Calculations on Ag2W3Mo3O16 in C2 with r²SCAN yield a mean first-shell distance at the W site of 1.859 angstrom.